Calculated properties

Crystal, Symmetry, Case, Method, Remark, Result
SrZnV(PO4)2, P-1, (01-1) surface, r2SCAN+U, -, IP 4.54 eV
hexagonal Ba(SH)Br, No. 186, -, "at 0 K, r2SCAN+rVV10", -, largest clamped electro-optic coefficient 2.17 pm/V; largest n³r at constant strain 12.7 pm/V; maximum clamped electro-optic figure of merit n³r/ε (ε along the field) 1.96 pm/V
YZr2N3, I4/mmm, -, r²SCAN, -, "r2SCAN resistivity of a square wire of width 8 nm at 300 K, including any spin-orbit correction 32.3 micro-ohm cm; Drude momentum relaxation time of electrons at 300 K in r2SCAN, with any spin-orbit coupling correction included 5.5 fs; resistivity due to phonon scattering at 77 K, calculated with Ziman's formula 2.18 micro-ohm cm; r²SCAN intraband plasma frequency with spin-orbit coupling correction, if any 6.29 eV; r2SCAN phonon-limited temperature coefficient of resistivity α at 300 K with any correction for spin-orbit coupling 0.421 % per K; r2SCAN electrical resistivity anisotropy ratio (max/min, including any SOC correction) 1.26"
monoclinic intermetallic Li2Ag5Cd5, No. 12, -, r²SCAN, -, mean atomic volume 18.2 Å³ per atom
chalcopyrite MgSnAs2, I-42d, -, r2SCAN+rVV10, -, B0 55 GPa
beta-lithium stannate, -, -, r2SCANh, -, mean atomic volume 9.8 Å³ per atom
Ir2HfSi, Pnma, -, "HSE06, intrinsic part, bands filled at 300 K", -, σSH (HSE06) 126 ħ/e S/cm; HSE06 spin Hall conductivity with spin polarization parallel to the spin current 128 ħ/e S/cm
anti-Th3P4-type Tb4Bi3, -, -, r2SCAN+rVV10, -, mass per unit volume 10.22 g cm⁻³; decomposition energy ΔEd (compound minus competing phases) 45 meV atom⁻¹; electronic density of states at the Fermi level N(EF) 0.57 per eV per atom
BaAlBO4, Cm, -, HSE, without LO-TO splitting, highest-frequency Γ mode without LO–TO splitting 1001 cm^-1
tetragonal intermetallic BaRh2Ga2, No. 139, spin-orbit: if heavy, "phonons alone in r2SCAN, at 300 K", -, "phonon-limited electrical resistivity at 300 K (r2SCAN, including any spin-orbit correction) 23.20 micro-ohm cm; electronic mean free path ℓ at T = 300 K from r²SCAN, with any spin–orbit coupling correction included 6.2 nm"
tetragonal intermetallic RuSn2, No. 140, -, "Meep, on r2SCAN", -, contrast for dense lines and spaces on the mask 91.6 %; mask's best-focus shift between two pitches 11.1 nm
lapieite (CuNiSbS3), -, -, "derived from AMSET without the carriers' screening of phonons (r2SCAN's bands fitted to HSE06's, with spin-orbit coupling), and from the phonons' Boltzmann equation (r2SCAN+rVV10)", -, n-type zT_max at 600 K with κ_lat extrapolated from 300 K 0.859
monoclinic SnSeS, No. 14, -, r2SCAN+rVV10, -, "κL along a at 300 K (BTE, r2SCAN) 0.79 W/m·K; lattice thermal conductivity along the b axis at 300 K (BTE, r2SCAN) 1.12 W/m·K; r2SCAN BTE lattice thermal conductivity along c at 300 K 1.80 W/m·K; cutoff MFP giving half of the total lattice thermal conductivity at 300 K by the BTE with the r2SCAN meta-GGA 18.1 nm; directionally averaged lattice thermal conductivity κl at 300 K for a monoisotopic composition (Peierls–Boltzmann equation, r2SCAN) 1.25 W/m·K; four-phonon (4ph) share of scattering among the phonons responsible for heat transport at 300 K from the Peierls–Boltzmann equation in r2SCAN 15.4 %"
AgZn2AlSe4, I-4, -, TASK, -, computed E_gap 2.55 eV
alpha-silver gallium oxide, No. 166, -, Boltzmann equation in the hybrid HSE06, -, "relative coherence contribution to the lattice thermal conductivity at 300 K (BTE, HSE06) 0.79 %; ratio of κL along the most conductive direction to that along the least conductive at 300 K (Boltzmann transport, HSE06) 1.49; HSE06 Boltzmann-transport lattice thermal conductivity κl along the poorest-conducting direction at 300 K 19.04 W/m·K; HSE06 mean relative line width of the phonon modes at 300 K from the Peierls-Boltzmann equation 1.63 %; κl,avg (HSE06, T = 300 K) 22.17 W/m·K"
Ag2MgSnSe4, P-42m, -, HSE, -, computed E_gap 0.92 eV